[PBEsol] brannerite-type zinc metavanadate in #12: lowest optical phonon frequency at Γ (imaginary shown as negative) = 76.47 cm-1, direction-averaged optical dielectric constant = 6.251, polarization-averaged long-wavelength refractive index = 2.500
[MACE-MPA-0 (machine-learned potential)] Co7Rh in Imm2: lowest optical phonon frequency at Γ (imaginary shown as negative) = 101.0 cm-1
[MACE-MPA-0 (machine-learned potential)] tetragonal calcium titanium trioxide, +1.5% uniaxial strain along [110], other dimensions held: lowest optical phonon frequency at Γ (imaginary shown as negative) = -157.4 cm-1
[PET-OMat-S (machine-learned potential)] Fe7Sn in #139: lowest optical phonon frequency at Γ (imaginary shown as negative) = 128.8 cm-1
[PBEsol] Cs2KHS2O8 in #12: lowest optical phonon frequency at Γ (imaginary shown as negative) = -60.30 cm-1, direction-averaged optical dielectric constant = 2.467, polarization-averaged long-wavelength refractive index = 1.571
[PET-OMat-S (machine-learned potential)] CoRu2Fe in P4/mmm: lowest optical phonon frequency at Γ (imaginary shown as negative) = 129.6 cm-1
[LDA] FePt2Ni in #10: lowest optical phonon frequency at Γ (imaginary shown as negative) = 72.72 cm-1
[PBEsol] Sr2Sn2Bi in #65: lowest optical phonon frequency at Γ (imaginary shown as negative) = 17.75 cm-1